Calculated properties

Formula  Symmetry  System  Method  Remark  Result
diffusion of the Si self-interstitial in bulk tetragonal MoSi2  -  -  PBEsol  the same calculation in r2SCAN missed its lab check  energy barrier for migration 0.41 eV
zinc blende gallium monoarsenide  -  interstitial B diffusion, path: the lowest for long-range travel, charge +1  HSE06  -  diffusion energy barrier 0.80 eV
InGaZnO4  P2/m  N migration by the interstitial mechanism, with its cations ordered, path: the lowest for long-range travel along one line, charge +3  r²SCAN  not checked against measurements  diffusion energy barrier 0.98 eV
cubic Al<sub>3</sub>Sc (scandium trialuminide)  Pm-3m  vacancy-mediated Mg diffusion, substituting for Al, as a complex with a vacant Al site  RPBE on r2SCAN geometries  not checked against measurements; activation energies built on it missed their lab check  3D migration barrier 0.92 eV; peak energy of the highest impurity–vacancy exchange step, measured from the most strongly bound impurity–vacancy pair 0.64 eV